- MgPdTe in F4̄3m, no. 216: r2SCAN minimum Mg–Pd interatomic distance 2.75 angstrom, minimum Pd–Te interatomic distance 2.75 angstrom
- Mg₆PdPt₅ in Cmmm, no. 65: r2SCAN unscreened free-electron (Drude) plasma energy 6.75 eV, smallest principal Drude plasma energy ħω_p 6.22 eV, ħω of the lowest plasmon 15.67 eV, negative of the ratio of the real to the imaginary part of the permittivity at 633 nm 0.69, total solar absorptance of an opaque surface 30 %, fraction of daylight transmitted by a 10-nm-thick film 28 %
- Y₃Au₄Si₄ in Immm, no. 71: r2SCAN Re(ε) at 633 nm 8.7, imaginary part of the relative permittivity at 633 nm 20
- KSr₂YBr₈ in P2/m, no. 10: r2SCAN+rVV10 avg. Bader vol. (K) 21.3 Å³, avg. Bader vol. (Sr) 19.9 Å³, avg. Bader vol. (Y) 14.9 Å³, avg. Bader vol. (Br) 43.5 Å³
- Y₂Au₄Zn₅ in Fmmm, no. 69: r2SCAN hyperbolic window width 0.00 eV, average interband dielectric loss factor ε″ over the 800–2500 nm band 56
- Ba₂MgIn in Fm3̄m, no. 225: r2SCAN plasma energy ħω_p 3.77 eV, Fermi velocity v_F (rms) 5.02 ×10⁵ m/s, product of electrical resistivity ρ and carrier mean free path λ 19.8 ×10⁻¹⁶ Ω m²
- C₁₆H₁₈BrNO₂ in P2₁, no. 4: HSE06 calculated direct band gap 5.13 eV, calculated band gap in the presence of spin-orbit coupling 5.13 eV
- ZrCoCuIn in F-43m: r2SCAN absorptive part of the interband relative permittivity at 0.5 eV 46, absorptive part of the interband relative permittivity at 0.75 eV 38, absorptive part of the interband relative permittivity at 1 eV 48, absorptive part of the interband relative permittivity at 1.25 eV 32, absorptive part of the interband relative permittivity at 1.5 eV 20, absorptive part of the interband relative permittivity at 2 eV 16
- C₆H₁₈MnN₄Se₃Sn in P1̄, no. 2: r2SCAN+rVV10 net spin moment 0.0 μB/atom
- 1T-RhTe₂: r2SCAN+rVV10 average net Bader charge per Rh atom -0.22 e, average net Bader charge per Te atom 0.11 e
- YbAl2Si2 in P-3m1: r2SCAN average net Bader charge per Yb atom 1.40 e, average net Bader charge per Al atom 1.84 e, average net Bader charge per Si atom -2.54 e
- Sc3Ni7B2 in R-3m: r2SCAN EFG V_zz (B) -0.48 ×10²¹ V/m², asymmetry parameter of the electric field gradient at B 0.00, B NQCC (absolute value) 0.473 MHz, highest nuclear quadrupole resonance frequency of boron 0.237 MHz
- LiPtF₆ in R3̄, no. 148: r2SCAN unsigned on-site spin magnetic moment (Pt, w/ SOC) 0.21 Bohr magnetons, net spin moment μ_S from a spin-orbit calculation 0.52 μB per formula unit
- Mg2Zn3Ge in R-3m: r2SCAN ratio of absorption cross-section to particle volume for a small sphere suspended in water at wavelengths of 400 to 700 nm 8.8 μm²/μm³, ratio of absorption cross-section to particle volume for a small sphere suspended in water at wavelengths of 700 to 1350 nm 2.5 μm²/μm³
- Li7Co3Mn2O12 in C2/m: r2SCAN+U effective density of states at the valence band edge at 300 K 1.4e+21 cm^-3, valence-band separation E_v1 − E_v2 within the VBM spin channel 0.12 eV, separation of the valence-band edges of the two spin channels 0.00 eV
- SrNi₂Ga₂ in P4/nmm, no. 129: r2SCAN Re(ε) at 633 nm -9.6, imaginary part of the relative permittivity at 633 nm 13
- Th₂Au₃Ga in Pmm2, no. 25: r2SCAN number of electrons in occupied 6d states per Th atom 2.9, centre of gravity of the occupied Th 6d states with respect to the Fermi energy -2.80 eV, number of electrons in occupied 5f states per Th atom 0.5, centre of gravity of the occupied Th 5f states with respect to the Fermi energy -2.03 eV, number of electrons in occupied 5d states per Au atom 9.5, centre of gravity of the occupied Au 5d states with respect to the Fermi energy -5.19 eV
- CaLa2YIr in P4/mmm: r2SCAN worst-axis ρ_0λ 20.2 ×10⁻¹⁶ Ω m²
- La₂Ni₃IrSn₄ in P4̄m2, no. 115, 193Ir Mössbauer parameters: r2SCAN Ir IS vs. Ir metal -0.21 mm/s
- Li₃MnO₂F₂ in Cmmm, no. 65: r2SCAN+U E_form -2.6 eV atom⁻¹
- strontium ye'elimite (Sr₄Al₆O₁₂(SO₄)) in I4̄3m, no. 217: r2SCAN ΔE(VB1–VB2) 0.34 eV
- Ba2GeN in Pnma: r2SCAN+rVV10 shear modulus 21.8 GPa, elastic modulus (E) 55.1 GPa, Poisson's ratio (μ) 0.27, crystallographic density D_x 5.45 g/cm^3, bulk modulus 37.4 GPa, Ranganathan–Ostoja-Starzewski anisotropy index 0.73
- YAgSi₂ in Cmcm, no. 63: r2SCAN unscreened free-electron (Drude) plasma energy 3.88 eV, smallest principal Drude plasma energy ħω_p 3.61 eV, ħω of the lowest plasmon 14.88 eV, total solar absorptance of an opaque surface 42 %, fraction of daylight transmitted by a 10-nm-thick film 24 %, hyperbolic window width 0.00 eV
- V3O(PO4)3 in P21/m: r2SCAN+U minimum P–O interatomic distance 1.51 angstrom, minimum V–O interatomic distance 1.78 angstrom